Computed values

HSE06 hybrid DFT predicts that V₅Se₂S₂ (C2/m) (ε_biax = +2.4% in the (001) plane) has a density of states within about 0.2 eV of the Fermi energy of 0.426 states/eV per atom, an elastic strain energy of 14.07 meV/atom and an average in-plane normal stress (+ tensile, − compressive) of 6.029 GPa.
HSE06 hybrid DFT gives ZnIn₂ (Fm3̄m) a formation energy per atom of 0.02 eV atom⁻¹.
TASK predicts that BN (Fmm2) (shear strain of +4.5% between the [100] and [010] directions) has an effective mass of electrons of 0.46 m₀.
DFT-LDA gives TaRhCo₂ (P4/mmm) (ε_biax = -3% in the (100) plane) a density of states within about 0.2 eV of the Fermi energy of 0.915 states/eV per atom and a ⟨vF⟩ of 2.984 10⁵ m/s.
MACE-MPA-0 (machine-learned potential) gives Pt6Mn5Ru (C2/m) (remark: not the ground state) a lowest optical-branch frequency at the BZ center (negative for an imaginary mode) of 55.37 cm-1.
r2SCAN meta-GGA gives LaLuCu₂O₅ (Cm) a cell parameter a of 12.70 Å, a length of lattice vector b of 3.950 Å, a unit cell dimension c of 4.992 Å, a crystal density of 7.457 g cm⁻³, an average nearest-neighbour interatomic distance of 1.995 Å and a lattice parameter β (conventional cell) of 112.1 deg.
r2SCAN+rVV10 gives SnPtS₄ (P3m1) a formation energy per atom of -0.54 eV atom⁻¹.
DFT (PBEsol) gives Ti₅Pb (Cmmm) a density of states within about 0.2 eV of the Fermi energy of 1.265 states/eV per atom, an isotropic shear modulus μ (Hill approximation) of 48.53 GPa, an isotropic Young's modulus in the Voigt–Reuss–Hill (VRH) scheme of 127.5 GPa, a Poisson's ratio νH in the Hill approximation of 0.314, an aggregate compressional wave velocity VP of 5.054 km/s and an isotropic aggregate VS of 2.634 km/s.